Simulation summary

one K atom on substrate-free monolayer 1H-WSe2 with an isolated O_Se point defect in the top Se sublayer, at its adsorption site for approach from above; r²SCAN+rVV10 (remark: this method missed its lab check); height above the sheet's mid-plane: 3.56 Å
Sb_Ta in a-TaN, avg. over sites; DFT (r2SCAN) (remark: not checked against measurements; a learned potential made the glass; some hops don't start from their lowest state; some hops differ from the host atom's; only 2 sites gave a value; sites were chosen for an easy hop of the host's atom); binding energy to a neighbouring Ta vacancy (positive if they attract): 1.05 eV; activation energy of the vacancy hop relative to Ta's own (barrier difference less binding): -2.14 eV